DFT results

With LDA, we obtain for the (11-20) facet of hafnium tantalum niobium nitride (HfTa2NbN4) (P3m1) (4.5 Å thick layer) an E_vac − EF of 3.85 eV.
With r2SCAN, we obtain for the (101) surface of TaPd (P4/mmm) (11.5 Å film) an E_vac − EF of 4.73 eV.
Calculations on the (110) facet of intermetallic Bi2Pd (Fm-3m) (14.3 Å thick layer) with HSE06 yield an E_vac − EF of 4.29 eV.
With r2SCAN+rVV10, we obtain for the (110) facet of intermetallic TaMn (Pm-3m) (12.8 Å thick layer) an E_vac − EF of 4.86 eV.
Calculations on the (100) facet of intermetallic PrCu9Cd2 (P4/mbm) (4.2 Å thick layer) with PBEsol yield an E_vac − EF of 4.51 eV.
With r2SCAN+SOC, we obtain for Sb substituting for Se in a sheet of NbWS3Se (1 in 6) (remark: doubtful) an E_vac − EF of 5.91 eV.
With optB88-vdW, we obtain for the (010) facet of barium copper chromium telluride (BaCuCrTe3) (P2_1/m) (10.5 Å thick layer) an E_vac − EF of 3.85 eV.
Calculations on the (110) surface of TaV2Fe3 (P4/mmm) (9.9 Å film) with HSE06 yield an E_vac − EF of 4.74 eV.
Calculations on the (0001) facet of intermetallic IrPt3Ni3 (R-3) (8.6 Å thick layer) with PBEsol yield an E_vac − EF of 5.52 eV.
With HISS, we obtain for the (100) facet of intermetallic CaSc2Zn9 (C2/m) (12.8 Å thick layer) an E_vac − EF of 3.93 eV.
With LDA, we obtain for the (100) facet of strontium copper arsenide (SrCu2As2) (P4/nmm) (10.6 Å thick layer) an E_vac − EF of 4.17 eV.
Calculations on the (110) facet of intermetallic AgAuPdSn (F-43m) (9.2 Å thick layer) with PBEsol yield an E_vac − EF of 4.55 eV.
Calculations on a thin (110)-oriented layer of gold antimonide (Au8Sb) (thickness ~13 Å, Cu replacing the outermost Au atoms) with HISS yield an E_vac − EF of 4.13 eV.
With PBEsol, we obtain for the (001) facet of intermetallic CrAu8Ag2 (P-1) (22.7 Å thick layer) (remark: not the ground state) an E_vac − EF of 4.93 eV.
Calculations on the (010) facet of intermetallic NbRh (P2_1/m) (6.8 Å thick layer) with optPBE-vdW yield an E_vac − EF of 4.73 eV.
Calculations on the (111) facet of intermetallic Ir3Rh (Pm-3m) (8.8 Å thick layer) with r2SCAN yield an E_vac − EF of 5.45 eV.
Calculations on the (100) surface of V5Au (Cmmm) (6.5 Å film) with HISS yield an E_vac − EF of 4.77 eV.
Calculations on the (110) facet of intermetallic ZrTiCoPd (P4mm) (6.3 Å thick layer) with HSE06 yield an E_vac − EF of 3.75 eV.
Calculations on the (11-20) facet of magnesium indium nitride (Mg2InN) (P6_3/mmc) (6.4 Å thick layer) with r2SCAN (remark: doubtful: the cells may differ in a second way, such as a distortion that only some of them made, so their differences needn't come from the stated change) yield an E_vac − EF of 3.63 eV.
Calculations on the (110) facet of intermetallic MgZr2Ti (P4/mmm) (8.5 Å thick layer) with HISS yield an E_vac − EF of 3.76 eV.
With r2SCAN, we obtain for the (100) facet of intermetallic MnCoNi2 (I4/mmm) (6.9 Å thick layer) an E_vac − EF of 4.48 eV.
Calculations on the (110) surface of Ca2Zn3Ge (Pmc21) (3.8 Å film) with HISS yield an E_vac − EF of 4.35 eV.
With PBEsol, we obtain for the (100) facet of iridium palladium germanide (IrPdGe) (P4/nmm) (5.8 Å thick layer) an E_vac − EF of 4.97 eV.
Calculations on a thin (100)-oriented layer of intermetallic ZrMo4 (approximately 7 Å thick, {210} in cubic notation) with HSE12s+SOC yield an E_vac − EF of 4.36 eV.
With EV93, we obtain for the (100) facet of lutetium palladium silicide (LuPd2Si) (Pnma) (3.6 Å thick layer) an E_vac − EF of 3.55 eV.
Calculations on the (100) facet of vanadium oxide (VO) (P4/nmm) (9.8 Å thick layer) with HSE06 (remark: doubtful) yield an E_vac − EF of 2.85 eV.
With PBEsol, we obtain for a (110) film of PdCuZnAl (about 11 Å thick) an E_vac − EF of 4.83 eV.
When Rb (phase not stated) is measured, the work function is 2.16 eV (polycrystal, averaged literature data). Calculations on the (001) facet of Rb (I4/mmm) (10.7 Å thick layer) with HSE06 yield an E_vac − EF of 2.13 eV.
With PBEsol, we obtain for the (100) facet of hafnium cobalt silicide (HfCoSi) (P4/nmm) (5.5 Å thick layer) an E_vac − EF of 4.22 eV.
Calculations on the (10-10) facet of intermetallic PtCu4Ga (P-3m1) (14.4 Å thick layer) with r2SCAN yield an E_vac − EF of 4.82 eV.
With r2SCAN, we obtain for a thin (0001)-oriented layer of copper silicide (Cu3Si) (with a thickness of about 8 Å) (remark: doubtful: the k-mesh, or the interpolation on it, may be too coarse) an E_vac − EF of 4.80 eV.
With PBEsol, we obtain for the (10-11) surface of Nb7Mn6 (R-3m) (4.2 Å film) an E_vac − EF of 4.02 eV.